pristine W(110), reaction [C6H6N]* + HfCl4 → Cl* + [C6H6N]HfCl3* at a full inhibitor layer of aniline (bound by aniline → C6H6N* + ½ H2; 2.7 per nm²), 1.48 nm² supercell, gas pressure 10 Pa by transition-state theory on optB88-vdW//r2SCAN+rVV10 (remark: not checked against measurements; from a constrained structure, not a true saddle; the product can fall back, so it assumes a further step that takes 1 s; with estimated vibrations) → log10(r_net / s⁻¹) per site at 150 °C, competing reactions neglected -2.6, log10(r_net / s⁻¹) per site at 250 °C, competing reactions neglected -4.8, log10(r_net / s⁻¹) per site at 350 °C, competing reactions neglected -6.2
pristine Ru(0001), reaction Ru(tmm)(CO)3 → C7H5O3Ru* + H* (by C-H scission; Ru(tmm)(CO)3 = tricarbonyl(trimethylenemethane)ruthenium) at a full inhibitor layer of butanoic acid (bound by nPrCOOH → C4H7O2* + ½ H2; 6.3 per nm²), less one molecule per cell,, 1.57 nm² supercell, gas pressure 10 Pa by transition-state theory on optB88-vdW//r2SCAN+rVV10 (remark: not checked against measurements; assumes that the H is carried off; from a constrained structure, not a true saddle; the inhibitors move aside, over an unknown barrier; the top may be a constrained point on the way into the layer; with estimated vibrations) → log10(r_net / s⁻¹) per site at 150 °C, competing reactions neglected -20.9, log10(r_net / s⁻¹) per site at 250 °C, competing reactions neglected -17.2, log10(r_net / s⁻¹) per site at 350 °C, competing reactions neglected -14.7
OH-terminated amorphous HfO2 (6.7 OH nm⁻²), reaction [C2H2N3]* + HfCp(NMe2)3 → NMe2* + [C2H2N3]Hf(C5H5)(NMe2)2* (HfCp(NMe2)3 = (cyclopentadienyl)tris(dimethylamido)hafnium) at a full inhibitor layer of 1,2,4-triazole (bound by triazole + OH* → C2H2N3* + H2O; 4.2 per nm²), less one molecule per cell,, 1.19 nm² surface unit cell by rev-vdW-DF2//r2SCAN+rVV10 (remark: not checked against measurements; an unconfirmed saddle; one patch of a glass that a learned potential made) → TS energy relative to separated reactants 0.68 eV, energy barrier with respect to the adsorbed state 1.55 eV
bare Mo(110), reaction [C12H28NSi]* + MoO2Cl2 → Cl* + [C12H28NSi]MoO2Cl* at a full inhibitor layer of (dimethylamino)dimethyl(octyl)silane (bound by SiMe2(nOct)(NMe2) → SiC12H28N* + ½ H2; 2.6 per nm²), 1.54 nm² cell by optB88-vdW//r2SCAN+rVV10 (remark: not checked against measurements; the top may be a constrained point on the way into the layer) → TS energy relative to separated reactants 0.05 eV
wz-CoO(0001) with 5.7 bridging OH nm⁻², as a model of the native oxide on cobalt, HfCl4 adsorbed on a full inhibitor layer of 3-hexyne (bound by hexyne + H* → C6H11*; 2.8 per nm²), 1.40 nm² surface unit cell by optB88-vdW//r2SCAN+rVV10 (remark: not checked against measurements; this method nearly closes the oxide's gap) → adsorption energy for molecular (undissociated) adsorption, negative if favorable -0.48 eV
methylated a-SiO2 representing SiOCH, with surface densities of 2.8 nm⁻² for Si-CH3 and 1.4 nm⁻² for OH, reaction [C7H17NO2Si]H* + Ru(EtCp)2 → [C7H17NO2Si]Ru(EtCp)* + EtCpH (Ru(EtCp)2 = bis(ethylcyclopentadienyl)ruthenium) at a full inhibitor layer of (3-aminopropyl)triethoxysilane (bound by APTES + H* → SiC7H18NO2* + C2H6O; 0.7 per nm²), 1.45 nm² supercell, gas pressure 10 Pa by transition-state theory on ωB97M-V//r2SCAN+rVV10 (remark: not checked against measurements; one patch of a glass that a learned potential made; the separated products may be too high; the slab may have a lower form; with estimated vibrations) → −k_B d ln k_des/d(1/T) of the gaseous product at 250 °C 0.66 eV, log10[k_des(product) (s⁻¹)] at 250 °C 12.8
a-MoO3 surface (4.1 OH nm⁻²) representing the native oxide of molybdenum, reaction Ru(tmm)(CO)3 → Ru(tmm)(CO)2* + CO (Ru(tmm)(CO)3 = tricarbonyl(trimethylenemethane)ruthenium) at a full inhibitor layer of aniline (bound by aniline + OH* → C6H6N* + H2O; 2.7 per nm²), less one molecule per cell,, 1.46 nm² surface unit cell by rev-vdW-DF2//r2SCAN+rVV10 (remark: not checked against measurements; from a constrained structure, not a true saddle; one patch of a glass that a learned potential made) → TS energy relative to separated reactants 1.13 eV, energy barrier with respect to the adsorbed state 1.99 eV, TS energy on the inhibited surface relative to that on the uninhibited surface, each at its best site 0.27 eV
bare Cu(111), reaction Co(CO)3(NO) → Co(CO)2(NO)* + CO* at a full inhibitor layer of aniline (bound by aniline → C6H6N* + ½ H2; 5.4 per nm²), 1.48 nm² cell by rev-vdW-DF2//r2SCAN+rVV10 (remark: not checked against measurements; a surface atom is drawn up, over an unknown barrier) → reaction energy with the products still adsorbed, referenced to the separated reactants 2.00 eV